## gaseous SbMe2(iPr)
PBE0-D3(BJ) results
shortest Sb-C distance, centre to ligand: 2.158 Å
longest Sb-C bond length, centre to ligand: 2.180 Å
IAO net atomic charge on the central antimony atom: 0.70 e
central-atom Sb charge from Bader charge analysis: 1.05 e